At the r2SCAN+U level, Ti2Si2O7 in C2/m shows a formation energy from the elements of -3.1 eV atom⁻¹.